First-principles data

At the phonons at Γ and the response to a field (r2SCAN+rVV10) level, 2H-tungsten diselenide (temperature: 300, carriers: holes, doping: 19) shows a DC dielectric constant specified in the AMSET settings of 11.8 and an effective energy of the polar optical phonons of 33 meV.